We ran r²SCAN+rVV10 on As1 Te2 Zr2 (R3̄m, rhombohedral) and found that its formation energy per atom is -1.19 eV/atom.
We ran r²SCAN+rVV10 on perovskite-type LaRh₃B and found that its formation energy per atom is -0.73 eV/atom.
When the Ba-Ca-Pt compound BaCa₂Pt₃ (Cmcm, orthorhombic) is calculated with r²SCAN+rVV10, the formation energy per atom is -0.83 eV/atom.
When the La-Rh-Pb compound La₂Rh₂Pb (P4/mbm, tetragonal) is calculated with r²SCAN, the formation energy per atom is -0.77 eV/atom.
When the potassium copper arsenide K₃Cu₃As₂ (R3̄m, rhombohedral) is calculated with r²SCAN+rVV10, the formation energy per atom is -0.38 eV/atom.
We ran GGA-PBEsol on Ta2O5 (I41/amd) and found that its formation energy per atom is -2.89 eV/atom. Measurements on Ta2O5 (phase not stated) find a formation enthalpy of -488.8 kcal/mol (298 K, combustion calorimetry).
When RbI7 (P21/c) is calculated with r²SCAN+rVV10, the formation energy per atom is -0.41 eV/atom.
When the potassium lead bismuth fluoride KPbBiF₆ (P6̄, hexagonal) is calculated with r²SCANh, the formation energy per atom is -2.71 eV/atom.